Simulation summary

crystal  space group  system  theory  remark  result
h-BN  -  strontium atom occupying a boron lattice site (SrB)  DFT-HSE06  -  distance from the Sr atom to its nearest neighbour, N (charge +1) 2.41 Å; displacement of the Sr atom from the lattice site (charge +1) 1.40 Å; distance from the Sr atom to its nearest neighbour, N (charge 0) 2.29 Å; displacement of the Sr atom from the lattice site (charge 0) 1.23 Å; distance from the Sr atom to its nearest neighbour, N (charge -1) 2.25 Å; displacement of the Sr atom from the lattice site (charge -1) 1.19 Å
β-Si3N4  P6_3/m, #176  strontium atom occupying a silicon lattice site (SrSi)  DFT-r2SCAN  this charge state isn't settled  distance from the Sr atom to its nearest neighbour, N (charge +4) 2.41 Å; displacement of the Sr atom from the lattice site (charge +4) 2.56 Å; distance from the Sr atom to its nearest neighbour, N (charge +3) 2.41 Å; displacement of the Sr atom from the lattice site (charge +3) 2.49 Å; distance from the Sr atom to its nearest neighbour, N (charge -1) 2.35 Å; displacement of the Sr atom from the lattice site (charge -1) 2.26 Å